First-principles data

a-P<sub>2</sub>Ti<sub>2</sub>O<sub>9</sub>/4H-SiC / r2SCAN with hybrid band edges (remark: a learned potential made the glass; this method failed a lab check: barrier for electrons) / conduction-band edge of P<sub>2</sub>Ti<sub>2</sub>O<sub>9</sub> above that of 4H-SiC 0.989 eV
Zr-terminated CaZrO<sub>3</sub>(010)–TiN(001) interface / r2SCAN+rVV10 with HSE06 band edges / barrier height Φ<sub>Bn</sub> 1.40 eV
orthorhombic FeAl<sub>3</sub>Si<sub>2</sub>(001) contact on cubic SrTiO<sub>3</sub>(100) / r2SCAN+rVV10 with HSE06 band edges (remark: this method failed a lab check: a barrier's change between two metals on one substrate) / barrier height Φ<sub>Bn</sub> 0.160 eV / barrier height Φ<sub>Bp</sub> 3.18 eV
NiSb on top of ZnS(110) / r2SCAN with HSE06 band edges (remark: this method failed a lab check: a barrier's change between two contacts on one III–V crystal; this method failed a lab check: a barrier's change between two nitrides or other such compounds on Si or Ge) / barrier height Φ<sub>Bn</sub> 1.55 eV / barrier height Φ<sub>Bp</sub> 1.81 eV
P42/mnm RuO2(110) on Fm-3m NaCl(100) / r2SCAN+rVV10 with HSE06 band edges (remark: this method failed a lab check: a barrier's change between two metals on one substrate) / barrier height Φ<sub>Bn</sub> 3.63 eV / barrier height Φ<sub>Bp</sub> 3.06 eV
tetragonal TaO<sub>2</sub>(110) contact on trigonal Te(10-10) / r2SCAN+rVV10 with HSE06 band edges (remark: this method failed a lab check: a barrier's change between two metals on one substrate) / barrier height Φ<sub>Bn</sub> 0.478 eV / barrier height Φ<sub>Bp</sub> -0.0663 eV
antifluorite Ir<sub>2</sub>P(100) contact on tetragonal ZrO<sub>2</sub>(001) / r2SCAN+rVV10 with HSE06 band edges (remark: this method failed a lab check: a barrier's change between two metals on one substrate) / barrier height Φ<sub>Bn</sub> 1.90 eV / barrier height Φ<sub>Bp</sub> 3.79 eV
P63/mmc Ti(10-10) on P-4m2 HgCdTe2(001) [zincblende (100)] / r2SCAN+rVV10 with HSE06 band edges (remark: this method failed a lab check: a barrier's change between two metals on one substrate) / barrier height Φ<sub>Bn</sub> 0.0219 eV / barrier height Φ<sub>Bp</sub> 0.411 eV
SrSi on top of Si(100) / r2SCAN with HSE06 band edges / barrier height Φ<sub>Bn</sub> 0.393 eV / barrier height Φ<sub>Bp</sub> 0.726 eV
body-centered tetragonal In(001) contact on orthorhombic AlInN<sub>2</sub>(010) [wurtzite (10-10)] / r2SCAN+rVV10 with HSE06 band edges (remark: this method failed a lab check: a barrier's change between two metals on one substrate) / barrier height Φ<sub>Bn</sub> 0.600 eV / barrier height Φ<sub>Bp</sub> 1.91 eV
orthorhombic Ni<sub>3</sub>B(011) contact on cubic C(100), lattice match 2 / r2SCAN+rVV10 with HSE06 band edges (remark: this method failed a lab check: a barrier's change between two metals on one substrate) / barrier height Φ<sub>Bn</sub> 4.45 eV / barrier height Φ<sub>Bp</sub> 0.850 eV
P63/mmc TaS2(0001) on R-3 ZnSnF6(01-12) / r2SCAN+rVV10 with HSE06 band edges (remark: this method failed a lab check: a barrier's change between two metals on one substrate) / barrier height Φ<sub>Bn</sub> 0.456 eV / barrier height Φ<sub>Bp</sub> 5.87 eV
Ta<sub>2</sub>O<sub>5</sub>(100)–V(110) interface / r2SCAN+rVV10 with HSE06 band edges / barrier height Φ<sub>Bn</sub> 0.353 eV
I41md TaAs(101) on Fm-3m CdF2(111), fit 2 / r2SCAN+rVV10 with HSE06 band edges (remark: this method failed a lab check: a barrier's change between two metals on one substrate) / barrier height Φ<sub>Bn</sub> 0.345 eV / barrier height Φ<sub>Bp</sub> 4.88 eV
Mo on GaAs(110) / r2SCAN with HSE06 band edges (remark: this method failed a lab check: a barrier's change between two contacts on one III–V crystal; this method failed a lab check: a barrier's change between two nitrides or other such compounds on Si or Ge) / barrier height Φ<sub>Bn</sub> 0.431 eV / barrier height Φ<sub>Bp</sub> 0.794 eV; vs measured: Mo on GaAs: Schottky barrier for electrons = 0.98 eV (298 K, sputtered contact, as-deposited, heavily doped n-type, C-V), Schottky barrier for holes = 0.575 eV (p++ heavily doped)
orthorhombic NiSi(001) contact on ferroelectric orthorhombic HfO<sub>2</sub>(100) / r2SCAN+rVV10 with HSE06 band edges (remark: this method failed a lab check: a barrier's change between two metals on one substrate) / barrier height Φ<sub>Bn</sub> 1.48 eV / barrier height Φ<sub>Bp</sub> 4.56 eV
C2/m TiO(20-1) on Fm-3m MgO(100) / r2SCAN+rVV10 with HSE06 band edges (remark: this method failed a lab check: a barrier's change between two metals on one substrate) / barrier height Φ<sub>Bn</sub> 1.36 eV / barrier height Φ<sub>Bp</sub> 5.33 eV
P-3m1 TiTe2(0001) on Fm-3m CsH(100) / r2SCAN+rVV10 with HSE06 band edges (remark: this method failed a lab check: a barrier's change between two metals on one substrate) / barrier height Φ<sub>Bn</sub> 2.79 eV / barrier height Φ<sub>Bp</sub> 0.435 eV
hexagonal Ti(0001) contact on fluorite ThO<sub>2</sub>(111) / r2SCAN+rVV10 with HSE06 band edges (remark: this method failed a lab check: a barrier's change between two metals on one substrate) / barrier height Φ<sub>Bn</sub> 1.47 eV / barrier height Φ<sub>Bp</sub> 4.57 eV
Gd on top of In<sub>2</sub>AsP(001) / r2SCAN with HSE06 band edges (remark: this method failed a lab check: a barrier's change between two contacts on one III–V crystal; this method failed a lab check: a barrier's change between two nitrides or other such compounds on Si or Ge; 4f levels left out) / barrier height Φ<sub>Bn</sub> -0.176 eV / barrier height Φ<sub>Bp</sub> 0.927 eV
hexagonal Ti(0001) contact on hexagonal InGaO<sub>3</sub>(0001) / r2SCAN+rVV10 with HSE06 band edges (remark: this method failed a lab check: a barrier's change between two metals on one substrate) / barrier height Φ<sub>Bn</sub> -0.385 eV / barrier height Φ<sub>Bp</sub> 3.68 eV
cubic TiN(100) contact on β-NaN<sub>3</sub>(11-20) / r2SCAN+rVV10 with HSE06 band edges (remark: this method failed a lab check: a barrier's change between two metals on one substrate) / barrier height Φ<sub>Bn</sub> 1.09 eV / barrier height Φ<sub>Bp</sub> 4.14 eV
polar orthorhombic hafnia-structured HfO<sub>2</sub>(110)–Ta(110) interface / r2SCAN+rVV10 with HSE06 band edges / barrier height Φ<sub>Bn</sub> 2.08 eV
TaN(10-10) (P-62m) contact on tetragonal Ga<sub>2</sub>AsP(112) [zincblende (110)], lattice match 4 / r2SCAN+rVV10 with HSE06 band edges (remark: this method failed a lab check: a barrier's change between two metals on one substrate) / barrier height Φ<sub>Bn</sub> 0.977 eV / barrier height Φ<sub>Bp</sub> 0.783 eV
orthorhombic Cr<sub>3</sub>C<sub>2</sub>(001) contact on cubic CdF<sub>2</sub>(111) / r2SCAN+rVV10 with HSE06 band edges (remark: this method failed a lab check: a barrier's change between two metals on one substrate) / barrier height Φ<sub>Bn</sub> 0.216 eV / barrier height Φ<sub>Bp</sub> 5.01 eV
fcc Pt(111) contact on antifluorite K<sub>2</sub>Te(111), lattice match 2 / r2SCAN+rVV10 with HSE06 band edges (remark: this method failed a lab check: a barrier's change between two metals on one substrate) / barrier height Φ<sub>Bn</sub> 0.175 eV / barrier height Φ<sub>Bp</sub> 2.61 eV
fcc Ac(110) contact on rhombohedral B(11-20), lattice match 2 / r2SCAN+rVV10 with HSE06 band edges (remark: this method failed a lab check: a barrier's change between two metals on one substrate) / barrier height Φ<sub>Bn</sub> 1.72 eV / barrier height Φ<sub>Bp</sub> 0.338 eV
L21 Co<sub>2</sub>FeAl(110) contact on perovskite CaSnO<sub>3</sub>(001) / r2SCAN+rVV10 with HSE06 band edges (remark: this method failed a lab check: a barrier's change between two metals on one substrate) / barrier height Φ<sub>Bn</sub> 0.207 eV / barrier height Φ<sub>Bp</sub> 4.00 eV
Au on top of GaP(110) / r2SCAN with HSE06 band edges (remark: this method failed a lab check: a barrier's change between two contacts on one III–V crystal; this method failed a lab check: a barrier's change between two nitrides or other such compounds on Si or Ge) / barrier height Φ<sub>Bn</sub> 1.46 eV / barrier height Φ<sub>Bp</sub> 0.779 eV; vs measured: Au on GaP: Schottky barrier for electrons = 1.28 eV (n-type, photoresponse threshold), Schottky barrier for holes = 0.72 eV (p-type, internal photoemission)
MoSi<sub>2</sub>(110)/HfSe<sub>2</sub> monolayer junction / r2SCAN+rVV10 with HSE06 band edges (remark: this method failed a lab check: a barrier's change between two contacts, against spectra) / barrier height Φ<sub>Bn</sub> 0.221 eV / barrier height Φ<sub>Bp</sub> 0.915 eV
hexagonal Tm(10-10) contact on cubic ZnS(100) / r2SCAN+rVV10 with HSE06 band edges (remark: this method failed a lab check: a barrier's change between two metals on one substrate; 4f levels left out) / barrier height Φ<sub>Bn</sub> 1.38 eV / barrier height Φ<sub>Bp</sub> 2.02 eV
α-MoB(001) contact on tetragonal MgF<sub>2</sub>(100) / r2SCAN+rVV10 with HSE06 band edges (remark: this method failed a lab check: a barrier's change between two metals on one substrate) / barrier height Φ<sub>Bn</sub> 2.93 eV / barrier height Φ<sub>Bp</sub> 6.71 eV